Computed values

1. Na2S3 (C2/c), gap: HSE06, wavelength: 589, thickness: 500: r²SCAN+rVV10 with independent particles and HSE06's gap, where absorption reaches 1 per μm (remark: by direct transitions alone, 0.79 eV above the indirect gap) photon energy at α = 1 × 10⁴ cm⁻¹ 3.03 eV
2. Li1 O6 V1 W1 Y1 (R3): r²SCAN+U with independent particles and r²SCAN+U's gap, where absorption reaches 1 per μm photon energy at α = 1 × 10⁴ cm⁻¹ 1.13 eV
3. calcium manganite (Cmcm): r²SCAN+U with independent particles and r²SCAN+U's gap, where absorption reaches 1 per μm (remark: 0.45 eV above the gap) photon energy at α = 1 × 10⁴ cm⁻¹ 1.94 eV
4. ordered Rb0.5K0.5Te (Pbam): r²SCAN+rVV10 with independent particles and HSE06's gap, where absorption reaches 1 per μm (remark: by direct transitions alone, 0.40 eV above the indirect gap) photon energy at α = 1 × 10⁴ cm⁻¹ 1.18 eV
5. tetratitanium heptoxide (P1), gap: own, wavelength: 589, thickness: 30: r²SCAN+U with independent particles and r²SCAN+U's gap, where absorption reaches 1 per μm (remark: by direct transitions alone, 0.05 eV above the indirect gap) photon energy at α = 1 × 10⁴ cm⁻¹ 0.66 eV
6. alpha-silicon nitride, gap: HSE06, wavelength: 589, thickness: 500: r²SCAN with independent particles and HSE06's gap, where absorption reaches 1 per μm (remark: by direct transitions alone, 0.43 eV above the indirect gap) photon energy at α = 1 × 10⁴ cm⁻¹ 6.56 eV
7. K1 La1 P2 S6 (P21/c): an independent-particle absorption spectrum (r²SCAN+rVV10, shifted to HSE06's gap) (remark: by direct transitions alone, 0.07 eV above the indirect gap) photon energy at α = 1 × 10⁴ cm⁻¹ 4.02 eV
8. Mg1 P4 Te1 (P21): r²SCAN+rVV10 with independent particles and HSE06's gap, where absorption reaches 1 per μm photon energy at α = 1 × 10⁴ cm⁻¹ 0.68 eV